DFT results

DFT (PBE) predicts that Ni substituting for Cu in CuS2 [Pa-3] (1 in 8) has a near-Fermi-level density of states (DOS, window half-width ≈ 0.4 eV) of 0.483 states/eV per atom.
DFT (PBEsol) gives phosphorus at the silicon position (site 4 of 5) in ordered Si0.5Ge0.1Sn0.4 [R3m, rhombohedral] (P doping level: 6.67%) (remark: doubtful) a near-Fermi-level density of states (DOS, window half-width ≈ 0.4 eV) of 0.149 states/eV per atom.
DFT-LDA gives BaSrTiNbO6 [Pmmm] a near-Fermi-level density of states (DOS, window half-width ≈ 0.4 eV) of 0.216 states/eV per atom.
DFT (PBEsol) predicts that a neutral aluminum vacancy (site 1 of 4) in Al8C3Si3 [P-1, triclinic] (supercell of 28 atoms) has a near-Fermi-level density of states (DOS, window half-width ≈ 0.4 eV) of 0.217 states/eV per atom.
DFT-LDA predicts that a neutral nitrogen interstitial in Al4CuTi [I-4m2, tetragonal] (supercell of 24 atoms) has a near-Fermi-level density of states (DOS, window half-width ≈ 0.4 eV) of 0.425 states/eV per atom.
r2SCAN meta-GGA gives Sb substituting for S in PdPtSTe [R3m] (1 in 7) a near-Fermi-level density of states (DOS, window half-width ≈ 0.4 eV) of 0.473 states/eV per atom.
vdW-DF-cx gives neutral sulfur on the selenium site (site 2 of 3) in PtSeS [P3m1, trigonal] (supercell of 36 atoms) a near-Fermi-level density of states (DOS, window half-width ≈ 0.4 eV) of 0.126 states/eV per atom.
r2SCAN meta-GGA predicts that a neutral copper vacancy in Cr2CuSe4 [Fd-3m, cubic] (supercell of 28 atoms) has a near-Fermi-level density of states (DOS, window half-width ≈ 0.4 eV) of 0.330 states/eV per atom, a spin polarization P close to the Fermi level of 47.66 %, a total magnetization of the cell of 20.31 μB and a largest on-site spin moment of 2.717 μB.
vdW-DF-C09 gives Pd (remark: doubtful) a near-Fermi-level density of states (DOS, window half-width ≈ 0.4 eV) of 1.607 states/eV per atom.
DFT (PBEsol) gives Pt5PdGeSi5 [P4mm, tetragonal] a near-Fermi-level density of states (DOS, window half-width ≈ 0.4 eV) of 0.173 states/eV per atom.
DFT (PBE) predicts that HfSi [C2/c, monoclinic] has a near-Fermi-level density of states (DOS, window half-width ≈ 0.4 eV) of 0.311 states/eV per atom.
DFT (PBEsol) gives titanium at the zirconium position in rock-salt ZrN (1 out of 16) a near-Fermi-level density of states (DOS, window half-width ≈ 0.4 eV) of 0.321 states/eV per atom.
DFT (PBEsol) gives neutral niobium on the vanadium site in VNb2CN2 [I4/mmm, tetragonal] (supercell of 30 atoms) a near-Fermi-level density of states (DOS, window half-width ≈ 0.4 eV) of 0.512 states/eV per atom.
DFT (PBEsol) predicts that AlVC2 [P3m1] has a near-Fermi-level density of states (DOS, window half-width ≈ 0.4 eV) of 0.336 states/eV per atom.
vdW-DF-C09 predicts that zirconium at the hafnium position (next to 1 C and 5 N) in Hf4CN3 [C2/m, monoclinic] (Zr doping level: 25%) has a near-Fermi-level density of states (DOS, window half-width ≈ 0.4 eV) of 0.270 states/eV per atom.
DFT-LDA predicts that lead at the antimony position in Hf3Sb [P6_3/mmc, hexagonal] (1 out of 6) has a near-Fermi-level density of states (DOS, window half-width ≈ 0.4 eV) of 0.988 states/eV per atom.